Task: estimate the DFT (PBEsol) result for a defect pair of an O atom occupying a N lattice site and a vacancy on the B sublattice in h-boron nitride (C2-symmetric configuration, charge -2, at the experimental lattice).
Answer: average distance between the defect O atom and 2 neighboring B atoms 1.379 Å